* vacant O site near the interface of amorphous Al2O3 on bixbyite-phase In2O3(001), distance to interface 2 = 0.0 Å, in a-Al2O3, nearest neighbors 2 × Al, 2 × In: TASK (remark: one site in one model; a metastable level in HSE06; the defect moves or rebonds away from this site; a nearby site is lower; a lower state of another sort isn't counted; not converged with the cell's size; the same calculation in HSE06 missed its lab check) ε(+1/0) − E_VBM of bixbyite In2O3 1.73 eV